Simulation summary

reaction Rh(EtCp)(chd)* → Rh(cyclo[C(CHCH3)CHCHCHCH])(chd)* + H* on Rh(211) precovered with 11.2 H per nm², 1.78 nm² cell, chd: 1,3-cyclohexadiene
functional: harmonic transition-state theory on RPBE//rev-vdW-DF2
remark: may be too fast, as any rise to the separated fragments isn't counted
log10(reaction probability per collision from the gas) at 300 °C, site blocking by the layer ignored: -15.3

the reaction Si2Cl6* → 2 SiCl3* on Si-terminated PtSi(011) (axes b < a < c) precovered with 17.7 Pt per nm², 1.58 nm² cell
functional: harmonic transition-state theory on RPBE//rev-vdW-DF2
remark: a lower path, on which other bonds change too, may exist; only an estimate, as no saddle converged; may be too fast, as any rise to the separated fragments isn't counted
log10 of the reaction probability per incident gas molecule at 300 °C: -17.7

*CH3OH → *CH3O + *H on CH2CHCH2*-precovered Ir(111), 2.9 CH2CHCH2* nm⁻², 1.03 nm² of surface per periodic cell
functional: harmonic transition-state theory on optB88-vdW//rev-vdW-DF2
remark: the same calculation in rev-vdW-DF2 missed its lab check on clean surfaces' barriers; any barrier to entering the layer is left out
log10(reaction probability per collision from the gas) at 300 °C, site blocking by the layer ignored: -3.0

reaction Cu(hfac)(vtms)* → Cu(hfac)* + vtms* on Al-terminated θ-CuAl2(001) precovered with 5.5 C2H5 per nm², 1.83 nm² cell, hfac: hexafluoroacetylacetonate, vtms: vinyltrimethylsilane, SiC5H12
functional: harmonic transition-state theory on r2SCAN+rVV10//rev-vdW-DF2
remark: the same calculation in rev-vdW-DF2 missed its lab check on clean surfaces' barriers; the surface itself rearranges; no saddle was found on the path; may be too fast, as any rise to the separated fragments isn't counted
log10(reaction probability per collision from the gas) at 300 °C, site blocking by the layer ignored: -7.6

elementary step Si3H8(ad) → SiH3SiH2(ad) + SiH3(ad) on HfSi(210) terminated by Si atoms (axis order b < c < a)
functional: harmonic transition-state theory on optB88-vdW//rev-vdW-DF2
remark: the same calculation in rev-vdW-DF2 missed its lab check on barriers
log10 of the reaction probability per incident gas molecule at 300 °C: 0.0

SiHCl3* → SiCl3* + H* step on Co/Si-terminated CoSi(100) carrying 2.6 preadsorbed acetylacetonate (acac) ligands per nm², 1.56 nm² cell, acac: acetylacetonate
functional: harmonic transition-state theory on RPBE//rev-vdW-DF2
remark: a lower path may have been missed; DFT didn't follow the whole path; may be too fast, as any rise to the separated fragments isn't counted
log10(reaction probability per collision from the gas) at 300 °C, site blocking by the layer ignored: -18.7

the reaction SiHCl3* → SiHCl2* + Cl* on Si-terminated NbSi2(10-12) precovered with 13.7 Si per nm², 1.53 nm² cell
functional: harmonic transition-state theory on RPBE//rev-vdW-DF2
remark: the layer has a lower arrangement that the search missed
log10 of the reaction probability per incident gas molecule at 300 °C: -16.2

the reaction Ni(CH2CHCH2)2* → Ni(CH2CHCH2)(CH2CCH2)* + H* on Ni-terminated δ-Ni2Si(100) (axes b < a < c) precovered with 22.9 Ni per nm², 1.05 nm² cell
functional: harmonic transition-state theory on optB88-vdW//rev-vdW-DF2
remark: the same calculation in rev-vdW-DF2 missed its lab check on clean surfaces' barriers; the program warned about an electronic state; only an estimate, as no saddle converged; may be too fast, as any rise to the separated fragments isn't counted
log10 of the reaction probability per incident gas molecule at 300 °C: 0.0

the reaction Ru(MeCp)2* → Ru(cyclo[C(CH2)CHCHCHCH])(MeCp)* + H* on Ru(0001) precovered with 7.5 O per nm², 1.59 nm² cell
functional: harmonic transition-state theory on RPBE//rev-vdW-DF2
remark: the barrier may be too high, as the path starts above the reactants' lowest state; any barrier to entering the layer is left out; may be too fast, as any rise to the separated fragments isn't counted
log10(reaction probability per collision from the gas) at 300 °C, site blocking by the layer ignored: -18.6

decomposition of SiH2Cl2* to SiHCl2* + H* over silicon-terminated TaSi2(10-12) with preadsorbed bromine (7.9 atoms/nm²), 1.53 nm² of surface per periodic cell
functional: harmonic transition-state theory on r2SCAN+rVV10//rev-vdW-DF2
remark: the same calculation in rev-vdW-DF2 missed its lab check on clean surfaces' barriers; the layer has a lower arrangement that the search missed; the surface itself rearranges; the layer rearranges into a higher form than its reference, and a lower one may exist; may include a further rebuilding of the surface; the barrier may be far too high, as the top wasn't joined to the reactant; no saddle, as the path falls straight to the products
log10(reaction probability per collision from the gas) at 300 °C, site blocking by the layer ignored: -16.4

the reaction H2O2* → OOH* + H* on Mo(110) precovered with 10.7 O per nm², 1.12 nm² cell
functional: harmonic transition-state theory on optB88-vdW//rev-vdW-DF2
remark: the same calculation in rev-vdW-DF2 missed its lab check on clean surfaces' barriers; the layer has a lower arrangement that the search missed; any barrier to entering the layer is left out; only an estimate, as no saddle converged
log10(reaction probability per collision from the gas) at 300 °C, site blocking by the layer ignored: -3.0

dissociation of adsorbed C2H2 into 2 CH* on Al/Co-terminated CoAl(110) precovered with 4.4 CO nm⁻², 0.91 nm² of surface per periodic cell
functional: harmonic transition-state theory on r2SCAN+rVV10//rev-vdW-DF2
remark: the same calculation in rev-vdW-DF2 missed its lab check on clean surfaces' barriers; any barrier to entering the layer is left out; the slab's lower magnetic state isn't used
log10(reaction probability per collision from the gas) at 300 °C, site blocking by the layer ignored: 0.0

AlI3* → AlI2* + I* step on Al/Ni-terminated NiAl(110) carrying 2.4 preadsorbed acetylacetonate (acac) ligands per nm², 1.64 nm² cell, acac: acetylacetonate
functional: harmonic transition-state theory on optB88-vdW//rev-vdW-DF2
remark: the same calculation in rev-vdW-DF2 missed its lab check on clean surfaces' barriers; the saddle has no imaginary mode on a rigid slab; DFT didn't follow the whole path; may be too fast, as any rise to the separated fragments isn't counted
log10(reaction probability per collision from the gas) at 300 °C, site blocking by the layer ignored: 0.0

reaction AlH(CH3)2* → AlH(CH3)* + CH3* on Al-terminated RuAl(100) precovered with 2.5 (EtCp) per nm², 1.61 nm² of surface per periodic cell
functional: harmonic transition-state theory on RPBE//rev-vdW-DF2
remark: the barrier may be too high, as the path starts above the reactants' lowest state; the layer rearranges into a higher form than its reference, and a lower one may exist; the search may have missed a lower arrangement of the layer; the barrier may be too low, as DFT didn't follow the whole path
log10(reaction probability per collision from the gas) at 300 °C, site blocking by the layer ignored: -25.1

dissociation of adsorbed RuO4 into RuO3* and O* on the Ru/Si-terminated (110) surface of CsCl-type RuSi at an extra Si precoverage of 14.4 nm⁻², 0.97 nm² of surface per periodic cell
functional: harmonic transition-state theory on optB88-vdW//rev-vdW-DF2
remark: the same calculation in rev-vdW-DF2 missed its lab check on clean surfaces' barriers; the surface itself rearranges; the barrier may be far too high, as the top wasn't joined to the reactant; no saddle, as the path falls straight to the products; may be too fast, as any rise to the separated fragments isn't counted; further bonds break past the saddle
log10 of the reaction probability per incident gas molecule at 300 °C: 0.0

decomposition of SiH2Cl2* to SiHCl2* + H* over silicon-terminated NiSi2(111) with preadsorbed chlorine (8.7 atoms/nm²), 1.15 nm² of surface per periodic cell
functional: harmonic transition-state theory on RPBE//rev-vdW-DF2
remark: the surface itself rearranges
log10(reaction probability per collision from the gas) at 300 °C, site blocking by the layer ignored: -30.1

the reaction Al(CH3)Cl2* → Al(CH3)Cl* + Cl* on Co(0001)
functional: harmonic transition-state theory on rev-vdW-DF2
remark: this method missed its lab check on barriers; further bonds break past the saddle
log10 of the reaction probability per incident gas molecule at 300 °C: 0.0

the reaction Co(CH2CHCH2)(CO)3* → Co(CH2CHCH)(CO)3* + H* on Si-terminated CoSi2(111) precovered with 2.7 N(CH3)2 per nm², 1.49 nm² cell
functional: harmonic transition-state theory on r2SCAN+rVV10//rev-vdW-DF2
remark: the same calculation in rev-vdW-DF2 missed its lab check on clean surfaces' barriers; any barrier to entering the layer is left out; may be too fast, as any rise to the separated fragments isn't counted
log10(reaction probability per collision from the gas) at 300 °C, site blocking by the layer ignored: -0.1

reaction Ti(N(CH3)2)2Cl2* → Ti(N(CH3)2)2Cl* + Cl* on Si-terminated C54-TiSi2(111) precovered with 3.7 N(CH3)2 per nm², 1.36 nm² of surface per periodic cell
functional: harmonic transition-state theory on RPBE//rev-vdW-DF2
remark: the saddle has no imaginary mode on a rigid slab; the surface itself rearranges; the layer rearranges into a higher form than its reference, and a lower one may exist; may be too fast, as any rise to the separated fragments isn't counted
log10(reaction probability per collision from the gas) at 300 °C, site blocking by the layer ignored: -44.5

the reaction Si2Cl6* → 2 SiCl3* on Si-terminated IrSi(011) (axes b < a < c) precovered with 19.1 Ir per nm², 1.57 nm² cell
functional: harmonic transition-state theory on r2SCAN+rVV10//rev-vdW-DF2
remark: the same calculation in rev-vdW-DF2 missed its lab check on clean surfaces' barriers; DFT didn't follow the whole path; the saddle is mainly another motion than the bond's breaking; may be too fast, as any rise to the separated fragments isn't counted
log10 of the reaction probability per incident gas molecule at 300 °C: -1.4

reaction Mo(C6H6)2* → Mo(cyclo[CCHCHCHCHCH])(C6H6)* + H* on Si-terminated tetragonal MoSi2(112) precovered with 6.1 Cl per nm², 1.65 nm² of surface per periodic cell
functional: harmonic transition-state theory on rev-vdW-DF2
remark: this method missed its lab check on clean surfaces' barriers; the surface itself rearranges; the layer rearranges into a higher form than its reference, and a lower one may exist; the search may have missed a lower arrangement of the layer; may include a further rebuilding of the surface; any barrier to entering the layer is left out; only an estimate, as no saddle converged; may be too fast, as any rise to the separated fragments isn't counted
log10(reaction probability per collision from the gas) at 300 °C, site blocking by the layer ignored: -5.5

the reaction Ni(CH2CHCH2)(Cp)* → Ni(Cp)* + CH2CHCH2* on Ni/Si-terminated NiSi(111) precovered with 7.8 Ni per nm², 1.16 nm² cell
functional: harmonic transition-state theory on rev-vdW-DF2
remark: this method missed its lab check on clean surfaces' barriers; the barrier may be far too high, as the top wasn't joined to the reactant; a lower path, on which other bonds change too, may exist; no saddle, as the path falls straight to the products; may be too fast, as any rise to the separated fragments isn't counted
log10 of the reaction probability per incident gas molecule at 300 °C: 0.0

the reaction AlI3* → AlI2* + I* on Al/Sc-terminated Al3Sc(111) precovered with 4.3 N(CH3)2 per nm², 1.16 nm² cell
functional: harmonic transition-state theory on rev-vdW-DF2
remark: this method missed its lab check on clean surfaces' barriers; the layer rearranges into a higher form than its reference, and a lower one may exist; any barrier to entering the layer is left out; may be too fast, as any rise to the separated fragments isn't counted
log10(reaction probability per collision from the gas) at 300 °C, site blocking by the layer ignored: -3.7

cleavage of AlH(CH3)2* into Al(CH3)2* + H* on an Al3Ti(110) slab terminated by Al and pre-covered by 3.6 CH3CH(CH3)O per nm², 1.4 nm² of surface per periodic cell
functional: harmonic transition-state theory on RPBE//rev-vdW-DF2
remark: the layer rearranges into a higher form than its reference, and a lower one may exist; the barrier may be too low, as DFT didn't follow the whole path
log10(reaction probability per collision from the gas) at 300 °C, site blocking by the layer ignored: -18.3